Crystal; Case; Functional; Remark; Turning-point distance for a collision energy of 1000 eV [angstrom]; Turning-point distance for a collision energy of 3000 eV [angstrom]
free pair of neutral sodium and iron atoms; lowest electronic state found, head-on collision, by centre-of-mass energy; scalar-relativistic ωB97M-V; not checked against measurements; 0.4153; 0.2697